Computed values

When CuC2N3 in Cmcm, orthorhombic is calculated with rVV10 (remark: doubtful), the hole mass (harmonic mean over directions) is 1.094 m_e.

When Rb5NaC2O6F2 in Pm is calculated with PBEsol (remark: doubtful), the hole mass (harmonic mean over directions) is 5.160 m_e.

We ran r2SCAN on KInO2 in P6_3/mmc, hexagonal (remark: doubtful) and found that its hole mass (harmonic mean over directions) is 1.750 m_e.

When CdB2TiO6 in R-3, rhombohedral is calculated with r²SCAN+rVV10, the hole mass (harmonic mean over directions) is 1.101 m_e.